{"compound": "cubic Be2NiTi", "space_group": "No. 225", "method": "r2SCAN meta-GGA", "formation enthalpy [eV per atom]": -0.3}
{"compound": "tetragonal ThCSb", "space_group": "No. 129", "method": "r2SCAN+rVV10", "formation enthalpy [eV per atom]": -0.2}
{"compound": "monoclinic BeHI", "space_group": "No. 14", "method": "r2SCAN+rVV10", "formation enthalpy [eV per atom]": -0.4}
{"compound": "BeICl", "space_group": "I41/acd", "method": "r2SCAN+rVV10", "formation enthalpy [eV per atom]": -1.2}
{"compound": "tetragonal RbAsN2", "space_group": "No. 122", "method": "r2SCAN meta-GGA", "formation enthalpy [eV per atom]": 0.1}
{"compound": "tetragonal Rh5Sc2GeB2", "space_group": "No. 127", "method": "r2SCAN meta-GGA", "formation enthalpy [eV per atom]": -0.9}
{"compound": "trigonal Ga4Se3S", "space_group": "No. 156", "method": "r2SCAN+D4", "formation enthalpy [eV per atom]": -0.7}
{"compound": "Ruddlesden-Popper Al2Gd2SrO7", "method": "r2SCAN meta-GGA", "formation enthalpy [eV per atom]": -3.5}
{"compound": "orthorhombic CeLiNH2", "space_group": "No. 63", "method": "r2SCAN+rVV10", "formation enthalpy [eV per atom]": -0.9}
{"compound": "trigonal thorium dicarbide", "space_group": "No. 152", "method": "DFT (PBEsol)", "formation enthalpy [eV per atom]": -0.2, "experiment": "ThC2 (monoclinic, C2/c): formation enthalpy -117.2 kJ/mol (298 K)"}
{"compound": "cubic Co2UPa", "space_group": "No. 198", "method": "r2SCAN meta-GGA", "formation enthalpy [eV per atom]": -0.1}
{"compound": "hexagonal TaSnSe2", "space_group": "No. 187", "method": "DFT (PBE)", "formation enthalpy [eV per atom]": -0.6}